- bare Mo(110), C atom (bonded to H and 2 C, and to Mo of the surface; C-C 1.48 to 1.50 Å, C-surface Mo 2.15 Å) of intact adsorbed Mo(C6H6)2, coverage 0.89 per nm²: r²SCAN+rVV10 (remark: partly dissociated, with a bond stretched by over 18%) interatomic distance between bonded C and H atoms 1.09 angstrom, height along the surface normal, measured from the adsorbate-free slab's topmost heavy atom 2.2 angstrom
- MgF2(110), ligand transfer F* + AlCl(CH3)2 → CH3* + AlFCl(CH3), which hands CH3 to a top Mg atom (originally bonded to 5 F), periodic surface cell, 1.58 nm² in area: rev-vdW-DF2//r²SCAN+rVV10 (remark: not checked against measurements; the product has a lower form) reaction energy at infinite separation of both reactants and products 1.94 eV, energy to desorb the gaseous product 2.36 eV
- zinc-blende GaAs (F-43m), B on Ga's site next to Ga on As's site, charge -1, spin 1/2, about Cs symmetry, nucleus: B with 1 Ga at 2.12 Å and 3 As at 2.15 Å, part of the defect, 2.12 Å from the atom with the most spin: PBEsol on HSE06 geometries isotropic hyperfine parameter a for ¹¹B -6.11 MHz, dipolar hyperfine coupling T of ¹¹B (A∥ = a_iso + 2T) -0.22 MHz, ¹¹B quadrupolar coupling constant CQ -1.16 MHz, Voronoi spin population of the atom 0.002 electrons
- α-cristobalite SiO2(101) with OSi(CH3)3 and OH surface densities of 2.4 and 2.4 nm⁻², respectively, band of the O-H stretch of OH bonded to Si (2 modes per cell) at the reacting site before the step O-H* + HfCl4 → O-HfCl3* + HCl, computational cell 1.6 nm² in area: PBEsol (remark: not checked against measurements; one of several forms of this termination; rough, from few k-points) IR band intensity per simulation cell (sum over both field directions parallel to the surface) 400 km/mol